When hcp Tl is calculated with PBE, the lowest optical phonon at the zone centre (negative if imaginary) is 31.66 cm⁻¹.